Simulation summary

DFT-PBEsol predicts that TiSiO4 (P2) (uniaxial strain ∥ [001]: -3%) has a min. optical phonon freq. at Γ (imag. as negative) of 36.72 1/cm.
DFT-PBEsol gives CdZn3O4 (P3m1) (+3% uniaxial strain along [0001]) a min. optical phonon freq. at Γ (imag. as negative) of 46.00 1/cm.
MACE-MPA-0+D3(BJ) (machine-learned potential) predicts that GaAl5N6 (R32) has a min. optical phonon freq. at Γ (imag. as negative) of -29.89 1/cm.
DFT-r2SCAN predicts that TaRuCoAl (P4mm) (at 6 GPa) has a min. optical phonon freq. at Γ (imag. as negative) of 151.0 1/cm.
DFT-r2SCAN predicts that KLaSn2O6 (P4/mmm) has a min. optical phonon freq. at Γ (imag. as negative) of 58.47 1/cm.
PET-OMat-S (machine-learned potential) predicts that La2NiZnSb4 (P-4m2) has a min. optical phonon freq. at Γ (imag. as negative) of -36.69 1/cm.
PBE+D3(BJ) predicts that InS (P63/mmc) has a min. optical phonon freq. at Γ (imag. as negative) of 24.89 1/cm.
MACE-MPA-0 (machine-learned potential) predicts that PbTi2ZrO6 (P4/mmm) has a min. optical phonon freq. at Γ (imag. as negative) of -161.7 1/cm.